ZrMnS2 (P63/mmc, no. 194) / r2SCAN / shear modulus 65 GPa / Young's modulus 162 GPa
MgGeO4H2 (P21/c, no. 14) / r²SCAN+rVV10 / shear modulus 116 GPa / Young's modulus 285 GPa
Lu2In2Hf3O12 (P-1) / r2SCAN / shear modulus 76 GPa / Young's modulus 199 GPa
OsCoU2 (C2, no. 5), spin-unpolarized / r2SCAN / shear modulus 46.4 GPa / Young's modulus 130 GPa
AuBaAs (P63/mmc, no. 194) / r2SCAN / shear modulus 34 GPa / Young's modulus 86 GPa
La3C4N8I (P21/m, no. 11) / r²SCAN+rVV10 / shear modulus 21 GPa / Young's modulus 54 GPa
DyRuB2 (Pnma) / PBE / shear modulus 109.4 GPa / Young's modulus 274 GPa
MgCoAl5 (P4/mmm) / r2SCAN / shear modulus 54 GPa / Young's modulus 137 GPa
In3Ag3Pd4Ba2 (Cmmm, no. 65) / r2SCAN / shear modulus 24 GPa / Young's modulus 64 GPa
SnTi2Sb (P-6m2, no. 187) / r2SCAN / shear modulus 47 GPa / Young's modulus 121 GPa
MnCaSi (P4/nmm, no. 129) / r2SCAN / shear modulus 45 GPa / Young's modulus 108 GPa
Eu2SiN3H (Immm, no. 71) / r2SCAN / shear modulus 103 GPa / Young's modulus 252 GPa
BeIr5TaP (P4/mmm, no. 123) / r2SCAN / shear modulus 162.5 GPa / Young's modulus 418 GPa
Mn2Hf (Fd-3m, no. 227) / PBE / shear modulus 57.7 GPa / Young's modulus 157 GPa
Mn2YGe2 (I4/mmm, no. 139) / r2SCAN / shear modulus 52.1 GPa / Young's modulus 130 GPa
LiNiCuGa (F-43m) / r2SCAN / shear modulus 43 GPa / Young's modulus 115 GPa
Be2Pd (Pnma, no. 62) / r2SCAN / shear modulus 68 GPa / Young's modulus 179 GPa
PbGeTe2 (R3m, no. 160) / r2SCAN / shear modulus 17.1 GPa / Young's modulus 44 GPa
La2U2O9 (P-3m1) / r2SCAN / shear modulus 52.3 GPa / Young's modulus 142 GPa
NiGdB4 (Cmmm, no. 65) / r2SCAN / shear modulus 149 GPa / Young's modulus 356 GPa
MgP2N4 (I-4, no. 82) / r2SCAN / shear modulus 95 GPa / Young's modulus 237 GPa
β-CrPO4 (Cmcm) / r²SCAN+U / shear modulus 88 GPa / Young's modulus 217 GPa
AgCuI2 (P-4m2) / r²SCAN+rVV10 / shear modulus 8 GPa / Young's modulus 21 GPa
HgCs2Se2 (Pbam, no. 55) / r²SCAN+rVV10 / shear modulus 7 GPa / Young's modulus 18 GPa
In2PdCa (Cmcm, no. 63) / r2SCAN / shear modulus 30 GPa / Young's modulus 77 GPa
CuIrNdGe2 (P4/nmm, no. 129) / PBE / shear modulus 40.3 GPa / Young's modulus 108 GPa
tialite (TiAl2O5) / r2SCAN / shear modulus 104.7 GPa / Young's modulus 268 GPa [experimental value: Young's modulus 13 GPa]
InAg (Pnma, no. 62) / r2SCAN / shear modulus 22 GPa / Young's modulus 60 GPa
wurtzite-stannite MgCu2SiS4 / PBE / shear modulus 29 GPa / Young's modulus 77 GPa
Hf2CuAl3 (R-3m) / r2SCAN / shear modulus 97 GPa / Young's modulus 234 GPa
GaPd4 (I4/m, no. 87) / PBE / shear modulus 27 GPa / Young's modulus 77 GPa
WB2 (Pmmn, no. 59) / PBE / shear modulus 239.6 GPa / Young's modulus 571 GPa